DFT results

IrNiCu2 [P4mm], (110)-oriented surface, thickness t = 7.4 Å; HSE12s (remark: doubtful: it includes the strain energy of another functional's geometry); E_surf 1.91 J m⁻²
CoIn2, (101)-oriented film, thickness ~8 Å, Ir replacing the outermost Co atoms; r2SCAN; magnetization M 0.16 μ_B/atom
BaPb2F5I [P4/nmm], bismuth-on-lead substitution (Bi_Pb) (4-fold site), 1/8 substitution; HSE06; calculated widest band gap in the vicinity of the Fermi level 2.579 eV; calculated E_gap (HOMO-LUMO) 0.745 eV; total magnetic moment per cell 1 Bohr magnetons; maximum atom-resolved spin moment 0.224 Bohr magnetons
ZrTi5C6 [C2/m], (010)-oriented surface, thickness t = 4.6 Å; PBEsol; DOS near EF (about ±0.2 eV) 0.541 states/eV per atom
MgCd5Te6 [Cm], (010) surface, 6.9 Å film; HSE06; calculated minimum direct energy gap 2.439 eV
Sr3Sc4O9 [R3], potassium-on-strontium substitution (K_Sr) (site 3 of 3), 1/6 substitution; PBEsol; total magnetic moment per cell 0.963 Bohr magnetons; maximum atom-resolved spin moment 0.203 Bohr magnetons
Ti4InBiN2 [P-6m2], (11-20) surface, 8.0 Å film; r2SCAN+SOC; calculated energy band gap 0.00 eV
PdZrSb2, (100)-oriented film, approximately 8 Å thick, indexed in the unit cell of the ordered structure; LDA; E_vac − EF 4.44 eV
GaAl3N4 [P-1], neutral aluminum vacancy (V_Al) (site 2 of 3), supercell of 32 atoms; SCAN; total magnetic moment per cell 3 Bohr magnetons; maximum atom-resolved spin moment 0.373 Bohr magnetons
MgTi3C [Pm-3m]; HSE06; DOS near EF (about ±0.4 eV) 0.418 states/eV per atom
CaScNi2Al4 [Amm2]; r2SCAN; lattice parameter a 6.886 angstrom; b lattice parameter 4.014 angstrom; c 9.803 angstrom
Li2PtH6 [Fm-3m], (111)-oriented surface, thickness t = 7.6 Å; PET-OMat-S (machine-learned potential); E_surf 0.11 J m⁻²
Sc4Zr [I4/m], (110)-oriented surface, thickness t = 10.1 Å; PBEsol; DOS near EF (about ±0.2 eV) 1.521 states/eV per atom
YRu2GeC [Cmcm], neutral ruthenium antisite on the germanium site (Ru_Ge), supercell of 30 atoms; r2SCAN; DOS near EF (about ±0.4 eV) 0.473 states/eV per atom
AlHfNbO6 [P42nm], (100)-oriented surface, thickness t = 7.0 Å; PBEsol; ionization energy 7.44 eV
BaMo3Te3, (0001)-oriented film, ~11 Å thick; HSE06 (remark: doubtful: this k-mesh is coarse for a metal); E_vac − EF 3.23 eV
HfTa4Nb2C7 [C2/m], neutral carbon vacancy (V_C) (next to 2 Hf, 1 Nb and 3 Ta), supercell of 28 atoms; r2SCAN+D3(BJ)-ATM; DOS near EF (about ±0.4 eV) 0.318 states/eV per atom
MgAu2Sn [P4/mmm], neutral magnesium antisite on the tin site (Mg_Sn), supercell of 32 atoms; r2SCAN+rVV10+SOC; DOS near EF (about ±0.4 eV) 0.310 states/eV per atom
BaO3 [Aea2]; HSE06; lattice parameter a 6.018 angstrom; b lattice parameter 7.059 angstrom; c 6.400 angstrom
Nb2Si3C5 [P3m1], boron-on-carbon substitution (B_C) (site 3 of 5), 1/20 substitution; HSE06; DOS near EF (about ±0.4 eV) 0.253 states/eV per atom
Be4CdZn3Te8 [P3m1], bismuth-on-zinc substitution (Bi_Zn) (site 2 of 3), with 16.7% bismuth; r2SCAN+D3(BJ)-ATM (remark: doubtful); total magnetic moment per cell 0.265 Bohr magnetons; maximum atom-resolved spin moment 0.063 Bohr magnetons
Sr2CaBN3 [P4/mmm], (110)-oriented surface, thickness t = 7.8 Å; HSE06; calculated minimum direct energy gap 1.804 eV
Au3Ag6In2, (001)-oriented film, thickness ≈ 10 Å, indices referred to the ordered cell, Bi substituted for the outermost Ag; mBEEF (remark: doubtful); DOS near EF (about ±0.2 eV) 0.281 states/eV per atom
In2AlNAs2 [I-4m2], (100)-oriented surface, thickness t = 4.0 Å; r2SCAN; avg. NN distance rNN 2.247 angstrom; film thickness (nucleus to nucleus) 4.463 angstrom; minimum atomic pair distance r_min 2.060 angstrom
ZrV2O7 [Pa-3], Ir substituting for Zr, 1 in 4; r2SCAN; lattice parameter a 8.822 angstrom; mean dopant-site bond length (CN = 6) 1.942 angstrom; ΔV_atom/V_atom -3.067 %
Mg2NbRh4In [P4/mmm], Au substituting for Rh, 1 in 16; PBEsol; DOS near EF (about ±0.4 eV) 0.461 states/eV per atom
TiV2Ir [F-43m], (110) surface, 8.5 Å film; r2SCAN+D3(BJ)-ATM+SOC; E_vac − EF 4.60 eV
Hf3W2Ti3Si8 [Pm], nickel-on-silicon substitution (Ni_Si) (site 8 of 8), 1/16 substitution; HSE06 (remark: doubtful: this method may have relaxed the cell to another structure than the given one); ΔE_sub -0.26 eV
PbCd2Te3 [P1]; PBEsol; calculated widest band gap in the vicinity of the Fermi level 0.833 eV; calculated E_gap (HOMO-LUMO) 0.833 eV
Zr2Ag3 [I4/mmm], (110)-oriented surface, thickness t = 7.1 Å; r2SCAN+SOC; DOS near EF (about ±0.2 eV) 0.894 states/eV per atom
In3Al4P4Sb3 [R3m], neutral aluminum vacancy (V_Al) (site 2 of 4), 42-atom cell, chemical potentials of the pure elements; r2SCAN; formation energy E_f 1.39 eV
full-Heusler TiNi2Sn, (110)-oriented surface, thickness t = 8.5 Å; HSE12s+SOC (remark: doubtful); DOS near EF (about ±0.2 eV) 0.550 states/eV per atom